| Crystal | Symmetry | Case | Method | Remark | Substitution energy [eV] |
|---|---|---|---|---|---|
| trigonal MgLaNi2P2 | No. 164 | lithium at the magnesium position, site fraction 1/4 | HSE06 | - | -0.03 |
| orthorhombic BaPdZnSb2 | No. 67 | lead at the antimony position (4-fold site), site fraction 1/12 | HSE06 | - | 0.46 |
| cubic Ag4BiSb | No. 216 | tin at the bismuth position, site fraction 1/4 | HSE06 | doubtful: it includes the strain energy of another functional's geometry | -0.04 |
| trigonal Ga4Al2P3Sb3 | No. 156 | silicon at the gallium position (site 2 of 4), site fraction 1/12 | r²SCAN | doubtful | 1.19 |
| monoclinic Ag4Sn2Se5 | No. 12 | antimony at the tin position, site fraction 1/6 | HSE06 | doubtful: it includes the strain energy of another functional's geometry | 0.28 |
| triclinic ordered GaSe0.375S0.625 | No. 1 | chlorine at the selenium position (site 1 of 3), site fraction 1/6 | PBEsol+D3(BJ) | doubtful: it includes the strain energy of another functional's geometry | 0.52 |
| monoclinic ordered Cd0.5Zn0.5Te | No. 5 | indium at the cadmium position (site 2 of 3), site fraction 1/9 | r2SCAN+rVV10 | doubtful | 1.16 |
| TaCo2Cu | Fm-3m | Sc substituting for Ta, 1 in 8 | GGA-PBEsol | - | 0.25 |
| tetragonal TiPd2 | No. 139 | sodium at the titanium position, site fraction 1/9 | r²SCAN | - | 2.72 |
| Sn6GeSi5 | Pm | Sb substituting for Si (site 3 of 5), 1 in 10 | MACE-MPA-0 (machine-learned potential) | - | 0.08 |
| NiPtBi2O8 | P2/m | Sn substituting for Bi, 1 in 4 | HSE06 | doubtful: it includes the strain energy of another functional's geometry | -1.49 |
| monoclinic ordered Hf0.5Zr0.5Ga | No. 9 | silicon at the gallium position (next to 2 Ga, 3 Hf and 4 Zr), site fraction 1/16 | HSE06 | doubtful: it includes the strain energy of another functional's geometry | -0.72 |